Computed values

## amorphous HfO₂ surface with an initial OH density of 6.7 nm⁻², after uptake of 0.8 HF nm⁻², A = 1.20 nm² per surface cell
r2SCAN+rVV10 results
remark: a rebuilt layer, which a real surface needn't reach; from a provisional projection; one patch of a glass that a learned potential made
F-Hf ICOHP (avg.), added F attached to 1 Hf: -6.02 eV
mean F-Hf bond order (ICOBI) for added F bonded to 1 Hf: 0.67